Crystal & Space group & System & Functional & Remark & Result \\
\hline
(001) Sr1 Zn1 surface & Pnma & 12.4 Å thick layer & r2SCAN+D3(BJ)-ATM & - & surface energy 0.64 J m-2 \\
Ag4 Ga4 S5 Se3 & P1 & - & LAK & doubtful: it includes the strain energy of another functional's geometry & ΔH_mix relative to AgGaS2 (Pna21) and AgGaSe2 (Pna21) 6.319 meV/atom \\
O4 V1 Zr1 & C2/m & - & HSE & - & cell length a 12.72 Å; b lattice parameter 3.859 Å; lattice parameter c 6.665 Å; β (conventional cell) 107.2 degrees \\
Nb1 Ru2 Ti1 & P4/mmm & - & r²SCAN & - & density of states N(E) averaged over approximately EF ± 0.4 eV 0.752 states/eV per atom \\
(100) Ag4 Mg2 Sr1 surface & I4/mmm & 7.2 Å thick layer & HISS & doubtful: it includes the strain energy of another functional's geometry & surface energy 0.88 J m-2 \\
Zr5NbCN5 & P4/mmm & neutral N vacancy (next to 1 Nb and 5 Zr), 48-atom cell, from the pure elements & r2SCAN+D3(BJ) & - & energy of formation 3.53 eV \\
In1 S2 Sc1 & P63/mmc & - & r²SCAN & - & harmonic mean of the directional hole effective masses 0.298 m₀ \\
(001) As1 Ge1 Y2 surface & Cmcm & 4.0 Å thick layer & HSE & doubtful: this k-mesh is coarse for a metal & CBM depth below vacuum 2.75 eV \\